| compound | space group | case | method | remark | result |
|---|---|---|---|---|---|
| Zr2PtGa2 | #127 | neutral H interstitial, cell size N_atoms = 30 | DFT-HSE06 | - | density of states within about 0.4 eV of the Fermi energy 0.240 states/eV per atom |
| ZrRuAl | #63 | neutral Ru-on-Al antisite, cell size N_atoms = 36 | DFT-PBEsol | - | density of states within about 0.4 eV of the Fermi energy 0.646 states/eV per atom |
| Zr2Pd9Zn | #123 | Ti-for-Zr substitution, 1 in every 4 substituted | DFT-r2SCAN | - | density of states within about 0.4 eV of the Fermi energy 0.485 states/eV per atom |
| Ca3AlO | #221 | - | LDA (VWN) | - | density of states within about 0.4 eV of the Fermi energy 0.578 states/eV per atom |
| Mn2IrSi | #216 | As-for-Si substitution, 1 in every 8 substituted | DFT-r2SCAN | - | density of states within about 0.4 eV of the Fermi energy 0.551 states/eV per atom; spin polarization near E_F 47.44 %; total spin moment m_s of the cell 48.98 μ_B; largest on-site spin moment 3.907 μ_B |
| RhHg2 | #123 | neutral missing Hg atom, cell size N_atoms = 24 | MS1 | - | density of states within about 0.4 eV of the Fermi energy 0.494 states/eV per atom |
| Sc3Pd12In | #123 | Zn-for-Pd substitution (site 4 of 5), doped with 8.33% zinc | DFT-r2SCAN | - | density of states within about 0.4 eV of the Fermi energy 0.362 states/eV per atom |
| Pt4PdCu7 | #164 | Cd-for-Cu substitution (site 1 of 4), doped with 14.3% cadmium | DFT-r2SCAN | - | density of states within about 0.4 eV of the Fermi energy 0.434 states/eV per atom |
| Ti4Co7Si6 | Im-3m | neutral Co-on-Ti antisite, 34-atom cell | DFT-PBEsol | - | density of states within about 0.4 eV of the Fermi energy 0.556 states/eV per atom; spin polarization near E_F -4.03 %; total spin moment m_s of the cell 1.716 μ_B; largest on-site spin moment 1.093 μ_B |
| CoMn | Pm-3m | - | revTPSS | - | density of states within about 0.4 eV of the Fermi energy 0.792 states/eV per atom; spin polarization near E_F 75.83 %; largest on-site spin moment 2.902 μ_B |
| Sc4S3 | #65 | neutral missing S atom (site 1 of 2), cell size N_atoms = 28 | DFT-PBEsol | - | density of states within about 0.4 eV of the Fermi energy 0.604 states/eV per atom |
| Sc3AlO | Pm-3m | neutral B interstitial, 40-atom cell | sX-LDA | - | density of states within about 0.4 eV of the Fermi energy 0.576 states/eV per atom |
| Y4Bi3 | #220 | - | optB88-vdW | - | density of states within about 0.4 eV of the Fermi energy 0.933 states/eV per atom |
| SnSi6C | #156 | - | DFT-PBEsol | doubtful: the k-mesh, or the interpolation on it, may be too coarse | density of states within about 0.4 eV of the Fermi energy 0.172 states/eV per atom |
| In3BiTe4 | #139 | neutral Bi-on-Te antisite (next to 1 Bi and 5 In), cell size N_atoms = 32 | DFT-r2SCAN | - | density of states within about 0.4 eV of the Fermi energy 0.434 states/eV per atom |
| CaIrO4 | #14 | - | DFT-r2SCAN | - | density of states within about 0.4 eV of the Fermi energy 0.443 states/eV per atom; spin polarization near E_F 46.20 %; largest on-site spin moment 0.416 μ_B |
| CrIr7 | #225 | Pd-for-Ir substitution (next to 12 Ir), 1 in every 28 substituted | DFT-r2SCAN | - | density of states within about 0.4 eV of the Fermi energy 0.778 states/eV per atom; spin polarization near E_F 16.30 %; largest on-site spin moment 2.738 μ_B |
| UNi3Pt2 | Imm2 | - | WC | - | density of states within about 0.4 eV of the Fermi energy 1.290 states/eV per atom |
| Ba3AlSn2O9 | #164 | neutral missing Ba atom (site 1 of 2), cell size N_atoms = 30 | r2SCAN+SOC | - | density of states within about 0.4 eV of the Fermi energy 0.746 states/eV per atom |
| Ta2Sn3SSe9 | #156 | neutral missing Ta atom (site 1 of 2), cell size N_atoms = 45 | r2SCAN+D3(BJ) | - | density of states within about 0.4 eV of the Fermi energy 0.272 states/eV per atom |
| Nb3Mo3CN5 | P3m1 | neutral Nb vacancy (site 3 of 3), 48-atom cell | DFT-r2SCAN | - | density of states within about 0.4 eV of the Fermi energy 0.432 states/eV per atom |
| Zr6MnSi2 | #157 | neutral interstitial Mn, cell size N_atoms = 27 | r2SCAN+rVV10 | - | density of states within about 0.4 eV of the Fermi energy 0.842 states/eV per atom |
| HfLiAu3Hg | #8 | - | vdW-DF-cx | - | density of states within about 0.4 eV of the Fermi energy 0.366 states/eV per atom |
| FeIr3 | #221 | Ge-for-Fe substitution, 1 in every 8 substituted | DFT-PBEsol | doubtful | density of states within about 0.4 eV of the Fermi energy 1.122 states/eV per atom; spin polarization near E_F 15.56 %; total spin moment m_s of the cell 11.02 μ_B; largest on-site spin moment 2.483 μ_B |
| Ti4Fe3Pd | #123 | neutral missing Fe atom (site 2 of 3), cell size N_atoms = 32 | r2SCAN+rVV10 | doubtful | density of states within about 0.4 eV of the Fermi energy 0.729 states/eV per atom; spin polarization near E_F -7.79 %; total spin moment m_s of the cell 3.641 μ_B; largest on-site spin moment 2.003 μ_B |
| Ce4Pd8CuPtGa6 | #121 | - | MS0 | doubtful: the cells may be in different spin or electronic states, so their differences needn't come from the stated change | density of states within about 0.4 eV of the Fermi energy 0.713 states/eV per atom; spin polarization near E_F 35.15 %; largest on-site spin moment 0.838 μ_B |
| TiIrGe | #62 | neutral missing Ge atom, cell size N_atoms = 24 | DFT-r2SCAN | - | density of states within about 0.4 eV of the Fermi energy 0.542 states/eV per atom |
| Ba2Ag3GaSn4 | #115 | Cd-for-Ag substitution (4-fold site), 1 in every 12 substituted | DFT-r2SCAN | - | density of states within about 0.4 eV of the Fermi energy 0.369 states/eV per atom |
| Y3Fe2B2N3 | I4/mmm | neutral Fe vacancy, 50-atom cell | SCAN+rVV10 | - | density of states within about 0.4 eV of the Fermi energy 0.268 states/eV per atom; spin polarization near E_F -8.76 %; total spin moment m_s of the cell 14.87 μ_B; largest on-site spin moment 2.108 μ_B |
| HfVCo4 | #216 | neutral missing Co atom, cell size N_atoms = 24 | optB86b-vdW | - | density of states within about 0.4 eV of the Fermi energy 1.542 states/eV per atom |
| CoAgCu6 | #123 | Fe-for-Co substitution, 1 in every 4 substituted | DFT-r2SCAN | - | density of states within about 0.4 eV of the Fermi energy 0.412 states/eV per atom; spin polarization near E_F -33.72 %; total spin moment m_s of the cell 7.679 μ_B; largest on-site spin moment 2.919 μ_B |
| LaScGa2 | #123 | Li-for-Ga substitution, doped with 25% lithium | DFT-PBEsol | - | density of states within about 0.4 eV of the Fermi energy 0.683 states/eV per atom |